Simulation summary

MnP-type zirconium monotelluride by OFR2 → near-Fermi-level density of states (DOS, window half-width ≈ 0.4 eV) 0.469 states/eV per atom
Lu2O2Te (P-3m1), on the lattice of Lu2O2Se by HSE → theoretical minimum direct energy gap 1.514 eV
TaAlN (P4/nmm) by GGA-PBEsol → minimum optical phonon frequency ω_min at the Γ point (imaginary modes negative) 89.52 cm-1
V2WMoSi4 (Pmm2) by GGA-PBEsol → E_f -0.30 eV/atom
SnGeSi4 (Imm2) by PET-OMAD-S (machine-learned potential) → K0 73 GPa
tin disulfide (SnS2) (P42/nmc) by HSE06+D3(BJ) → theoretical minimum direct energy gap 2.144 eV; vs expt.: SnS2 (CdI2 type, P-3m1): smallest direct gap = 2.88 eV (single crystal, forbidden direct transitions, optical absorption)
Cu2ZnSnSe3Te (Cm), -2.4% biaxial strain in the (001) plane by GGA-PBEsol → V/N 23.5 Å³ per atom
Sr2HfSe4 (I4/mmm) by r²SCAN (remark: without LO-TO splitting) → highest-frequency Γ mode without LO–TO splitting 251 cm-1
SrEuIr4Ge4 (Cmmm) by LDA+U → near-Fermi-level density of states (DOS, window half-width ≈ 0.2 eV) 0.296 states/eV per atom, spin polarisation in the vicinity of the Fermi level 7.70 %, maximum local spin moment 6.715 μB
Zr2VAlN2 (Imm2) by HSE (remark: doubtful: it includes the strain energy of another functional's geometry) → E_f -0.81 eV/atom
ScAlN2 (C2/m), +2% uniaxial strain along [100] by HSE → theoretical electronic band gap 1.84 eV
Cd3Al2Se6 (R3) by DD-RSH-CAM → theoretical electronic band gap 2.90 eV
Ta2WMo2 (I4mm) by PET-OMat-S (machine-learned potential) (remark: without LO-TO splitting) → highest-frequency Γ mode without LO–TO splitting 242 cm-1
Na2InAlS4 (I-4) by r²SCAN → E_f -1.26 eV/atom
Ag2ZnSiSe2S2 (C2) by GGA-PBEsol → theoretical electronic band gap 1.15 eV
Pb2NH (P-3m1) by PET-MAD-S 1.6 (machine-learned potential) → minimum optical phonon frequency ω_min at the Γ point (imaginary modes negative) -249.1 cm-1
LaAgOSe (P4/nmm), +1% uniaxial strain along [001] by r²SCAN+D3(BJ)-ATM → minimum optical phonon frequency ω_min at the Γ point (imaginary modes negative) 42.33 cm-1, average high-frequency dielectric constant 6.729, orientationally averaged refractive index in the long-wavelength limit 2.594
Sc3Hf2ZrRu6 (Immm) by r²SCAN → E_f -0.76 eV/atom
SrB2HfO6 (R-3c), on the lattice of BaB2HfO6 by r²SCAN (remark: without LO-TO splitting) → highest-frequency Γ mode without LO–TO splitting 1208 cm-1
GeO2 (Pna21) by HSE06+BSE → Eb^exc of the direct-exciton ground state 1.046 eV, first bright exciton energy EX 4.943 eV, refractive index n at 589 nm with electron-hole interaction 1.751; vs expt.: GeO2 (amorphous): refractive index = 1.607 (at 589 nm)
LaTiPt2Zn (I-4m2) by r²SCAN+rVV10 → near-Fermi-level density of states (DOS, window half-width ≈ 0.2 eV) 1.003 states/eV per atom
W3MoSe8 (P-6m2) by r²SCAN+rVV10 (remark: without LO-TO splitting) → highest-frequency Γ mode without LO–TO splitting 355 cm-1
Ba2SrPbSe4 (P2/m) by GGA-PBEsol → minimum optical phonon frequency ω_min at the Γ point (imaginary modes negative) 41.83 cm-1, average high-frequency dielectric constant 6.903, orientationally averaged refractive index in the long-wavelength limit 2.627
TaZnNi (P63/mmc) by LDA → near-Fermi-level density of states (DOS, window half-width ≈ 0.2 eV) 0.542 states/eV per atom